Calculated properties

transition-state theory on ωB97M(2)//PBE0-D3(BJ) predicts that the gas-phase reaction V(OEt)4 → V(OH)(OEt)3 + C2H4 (remark: not checked against measurements) has a log10 k<sub>uni</sub> (s⁻¹) in the high-pressure limit at 200 °C of -15.0, a log10 k<sub>uni</sub> (s⁻¹) in the high-pressure limit at 300 °C of -10.0 and a log10 k<sub>uni</sub> (s⁻¹) in the high-pressure limit at 400 °C of -6.4.
transition-state theory on PBE0-D3(BJ)//ωB97M-V gives the gas-phase reaction BH2(iBu) → BH3 + Me2C=CH2 (remark: not checked against measurements; the saddle lies below the separated products) a log10 k<sub>uni</sub> (s⁻¹) in the high-pressure limit at 200 °C of 2.4, a log10 k<sub>uni</sub> (s⁻¹) in the high-pressure limit at 300 °C of 4.9 and a log10 k<sub>uni</sub> (s⁻¹) in the high-pressure limit at 400 °C of 6.7.
transition-state theory on r2SCAN-D4//PBE0-D3(BJ) predicts that the gas-phase reaction Ti(OEt)4 → TiH(OEt)3 + MeCHO (remark: not checked against measurements; the saddle lies below the separated products) has a log10 k<sub>uni</sub> (s⁻¹) in the high-pressure limit at 200 °C of -9.9, a log10 k<sub>uni</sub> (s⁻¹) in the high-pressure limit at 300 °C of -5.8 and a log10 k<sub>uni</sub> (s⁻¹) in the high-pressure limit at 400 °C of -2.9.
transition-state theory on ωB97M(2)//PBE0-D3(BJ) gives the gas-phase reaction Ti(NHMe)(OMe)3 → TiH(OMe)3 + HN=CH2 (remark: not checked against measurements; the saddle lies below the separated products) a log10 k<sub>uni</sub> (s⁻¹) in the high-pressure limit at 200 °C of -9.1, a log10 k<sub>uni</sub> (s⁻¹) in the high-pressure limit at 300 °C of -5.3 and a log10 k<sub>uni</sub> (s⁻¹) in the high-pressure limit at 400 °C of -2.6.
transition-state theory on CCSD(T)//ωB97M-V predicts that the gas-phase reaction Bi(iPr)3 → BiH(iPr)2 + propene (remark: not checked against measurements) has a log10 k<sub>uni</sub> (s⁻¹) in the high-pressure limit at 200 °C of -10.6, a log10 k<sub>uni</sub> (s⁻¹) in the high-pressure limit at 300 °C of -6.3 and a log10 k<sub>uni</sub> (s⁻¹) in the high-pressure limit at 400 °C of -3.4.
transition-state theory on ωB97M-V//PBE0-D3(BJ) gives the gas-phase reaction GaMe2(NEtMe) → GaHMe2 + MeN=CHMe (remark: not checked against measurements) a log10 k<sub>uni</sub> (s⁻¹) in the high-pressure limit at 200 °C of -4.2, a log10 k<sub>uni</sub> (s⁻¹) in the high-pressure limit at 300 °C of -1.2 and a log10 k<sub>uni</sub> (s⁻¹) in the high-pressure limit at 400 °C of 1.0.
transition-state theory on PBE0-D3(BJ) predicts that the gas-phase reaction InH2(SiH3) → InH + SiH4 (remark: not checked against measurements) has a log10 k<sub>uni</sub> (s⁻¹) in the high-pressure limit at 200 °C of -3.4, a log10 k<sub>uni</sub> (s⁻¹) in the high-pressure limit at 300 °C of -0.7 and a log10 k<sub>uni</sub> (s⁻¹) in the high-pressure limit at 400 °C of 1.2.
transition-state theory on r2SCAN-D4//PBE0-D3(BJ) predicts that the gas-phase reaction SiMe3(NEtMe) → SiHMe3 + MeN=CHMe (remark: not checked against measurements) has a log10 k<sub>uni</sub> (s⁻¹) in the high-pressure limit at 200 °C of -20.7, a log10 k<sub>uni</sub> (s⁻¹) in the high-pressure limit at 300 °C of -14.7 and a log10 k<sub>uni</sub> (s⁻¹) in the high-pressure limit at 400 °C of -10.6.
transition-state theory on ωB97M-V//PBE0-D3(BJ) gives the gas-phase reaction Ge(NiPr2)4 → GeH(NiPr2)3 + iPrN=CMe2 (remark: not checked against measurements) a log10 k<sub>uni</sub> (s⁻¹) in the high-pressure limit at 200 °C of -16.9, a log10 k<sub>uni</sub> (s⁻¹) in the high-pressure limit at 300 °C of -11.6 and a log10 k<sub>uni</sub> (s⁻¹) in the high-pressure limit at 400 °C of -7.9.
transition-state theory on CCSD(T)//ωB97M-V predicts that the gas-phase reaction BEt3 → BHEt2 + C2H4 (remark: not checked against measurements) has a log10 k<sub>uni</sub> (s⁻¹) in the high-pressure limit at 200 °C of -3.5, a log10 k<sub>uni</sub> (s⁻¹) in the high-pressure limit at 300 °C of -0.6 and a log10 k<sub>uni</sub> (s⁻¹) in the high-pressure limit at 400 °C of 1.4.
transition-state theory on r2SCAN-D4//PBE0-D3(BJ) gives the gas-phase reaction Ti(iPr)(NMe2)3 → TiH(NMe2)3 + propene (remark: not checked against measurements) a log10 k<sub>uni</sub> (s⁻¹) in the high-pressure limit at 200 °C of -3.2, a log10 k<sub>uni</sub> (s⁻¹) in the high-pressure limit at 300 °C of -0.4 and a log10 k<sub>uni</sub> (s⁻¹) in the high-pressure limit at 400 °C of 1.6.
transition-state theory on ωB97M(2)//PBE0-D3(BJ) predicts that the gas-phase reaction InH2(OiPr) → InH3 + Me2CO (remark: not checked against measurements) has a log10 k<sub>uni</sub> (s⁻¹) in the high-pressure limit at 200 °C of 1.5, a log10 k<sub>uni</sub> (s⁻¹) in the high-pressure limit at 300 °C of 3.5 and a log10 k<sub>uni</sub> (s⁻¹) in the high-pressure limit at 400 °C of 4.9.
transition-state theory on CCSD(T)//PBE0-D3(BJ) gives the gas-phase reaction BCl2(NHMe) → BHCl2 + HN=CH2 (remark: not checked against measurements) a log10 k<sub>uni</sub> (s⁻¹) in the high-pressure limit at 200 °C of -18.0, a log10 k<sub>uni</sub> (s⁻¹) in the high-pressure limit at 300 °C of -12.6 and a log10 k<sub>uni</sub> (s⁻¹) in the high-pressure limit at 400 °C of -8.7.
transition-state theory on r2SCAN-D4//PBE0-D3(BJ) predicts that the gas-phase reaction ZnCl(NiPr2) → ZnHCl + iPrN=CMe2 (remark: not checked against measurements) has a log10 k<sub>uni</sub> (s⁻¹) in the high-pressure limit at 200 °C of -4.6, a log10 k<sub>uni</sub> (s⁻¹) in the high-pressure limit at 300 °C of -1.5 and a log10 k<sub>uni</sub> (s⁻¹) in the high-pressure limit at 400 °C of 0.7.
transition-state theory on PBE0-D3(BJ) gives the gas-phase reaction Ti(OMe)4 → TiH(OMe)3 + HCHO (remark: not checked against measurements; the saddle lies below the separated products) a log10 k<sub>uni</sub> (s⁻¹) in the high-pressure limit at 200 °C of -13.0, a log10 k<sub>uni</sub> (s⁻¹) in the high-pressure limit at 300 °C of -8.3 and a log10 k<sub>uni</sub> (s⁻¹) in the high-pressure limit at 400 °C of -5.0.
transition-state theory on PBE0-D3(BJ) predicts that the gas-phase reaction SiCl3(OMe) → SiHCl3 + HCHO (remark: not checked against measurements) has a log10 k<sub>uni</sub> (s⁻¹) in the high-pressure limit at 200 °C of -23.7, a log10 k<sub>uni</sub> (s⁻¹) in the high-pressure limit at 300 °C of -17.3 and a log10 k<sub>uni</sub> (s⁻¹) in the high-pressure limit at 400 °C of -12.8.
transition-state theory on r2SCAN-D4//PBE0-D3(BJ) gives the gas-phase reaction Ti(NMe2)3(NiPr2) → Ti(NHiPr)(NMe2)3 + propene (remark: not checked against measurements) a log10 k<sub>uni</sub> (s⁻¹) in the high-pressure limit at 200 °C of -16.5, a log10 k<sub>uni</sub> (s⁻¹) in the high-pressure limit at 300 °C of -11.3 and a log10 k<sub>uni</sub> (s⁻¹) in the high-pressure limit at 400 °C of -7.6.
transition-state theory on r2SCAN-D4//PBE0-D3(BJ) predicts that the gas-phase reaction Al(nBu)Cl2 → AlHCl2 + C4H8 (C4H8: 1-butene) (remark: not checked against measurements; the saddle lies below the separated products) has a log10 k<sub>uni</sub> (s⁻¹) in the high-pressure limit at 200 °C of -0.6, a log10 k<sub>uni</sub> (s⁻¹) in the high-pressure limit at 300 °C of 1.8 and a log10 k<sub>uni</sub> (s⁻¹) in the high-pressure limit at 400 °C of 3.5.
transition-state theory on ωB97M-V//PBE0-D3(BJ) predicts that the gas-phase reaction ZnCl(NEtMe) → ZnHCl + MeN=CHMe (remark: not checked against measurements) has a log10 k<sub>uni</sub> (s⁻¹) in the high-pressure limit at 200 °C of -6.3, a log10 k<sub>uni</sub> (s⁻¹) in the high-pressure limit at 300 °C of -2.8 and a log10 k<sub>uni</sub> (s⁻¹) in the high-pressure limit at 400 °C of -0.3.
transition-state theory on r2SCAN-D4//PBE0-D3(BJ) predicts that the gas-phase reaction Li(OtBu) → Li(OH) + Me2C=CH2 (remark: not checked against measurements) has a log10 k<sub>uni</sub> (s⁻¹) in the high-pressure limit at 200 °C of -12.4, a log10 k<sub>uni</sub> (s⁻¹) in the high-pressure limit at 300 °C of -7.8 and a log10 k<sub>uni</sub> (s⁻¹) in the high-pressure limit at 400 °C of -4.5.
transition-state theory on PBE0-D3(BJ) predicts that the gas-phase reaction SbH2(NMe2) → SbH + HNMe2 (remark: not checked against measurements; the products need a change of spin) has a log10 k<sub>uni</sub> (s⁻¹) in the high-pressure limit at 200 °C of -4.5, a log10 k<sub>uni</sub> (s⁻¹) in the high-pressure limit at 300 °C of -1.4 and a log10 k<sub>uni</sub> (s⁻¹) in the high-pressure limit at 400 °C of 0.8.
transition-state theory on ωB97M(2)//PBE0-D3(BJ) gives the gas-phase reaction Hf(NEtMe)4 → HfH(NEtMe)3 + MeN=CHMe (remark: not checked against measurements; the saddle lies below the separated products) a log10 k<sub>uni</sub> (s⁻¹) in the high-pressure limit at 200 °C of -5.5, a log10 k<sub>uni</sub> (s⁻¹) in the high-pressure limit at 300 °C of -2.2 and a log10 k<sub>uni</sub> (s⁻¹) in the high-pressure limit at 400 °C of 0.1.
transition-state theory on ωB97M(2)//PBE0-D3(BJ) predicts that the gas-phase reaction SnCl3(OiPr) → SnHCl3 + Me2CO (remark: not checked against measurements) has a log10 k<sub>uni</sub> (s⁻¹) in the high-pressure limit at 200 °C of -8.4, a log10 k<sub>uni</sub> (s⁻¹) in the high-pressure limit at 300 °C of -4.7 and a log10 k<sub>uni</sub> (s⁻¹) in the high-pressure limit at 400 °C of -2.0.
transition-state theory on PBE0-D3(BJ) gives the gas-phase reaction IrHCl2 → IrCl + HCl (remark: not checked against measurements; the saddle lies below the separated products; spin-orbit coupling is treated only roughly) a log10 k<sub>uni</sub> (s⁻¹) in the high-pressure limit at 200 °C of -11.0, a log10 k<sub>uni</sub> (s⁻¹) in the high-pressure limit at 300 °C of -6.2 and a log10 k<sub>uni</sub> (s⁻¹) in the high-pressure limit at 400 °C of -2.9.